Task: estimate the RPBE at r²SCAN's lattice result for B on Si's site next to a vacancy of Si in diamond cubic Si (Fd-3m) (charge 0, Cs symmetry).
Answer: mean distance from B to 3 Si neighbours (for the defect's B, 64-site cell, one k-point) 2.033 Å